Computed values

| Crystal | Symmetry | Theory | Cell volume per atom [Å3/atom] |
|---|---|---|---|
| As2 Na1 Rb1 Zn2 | #99 | r2SCAN | 24.6 |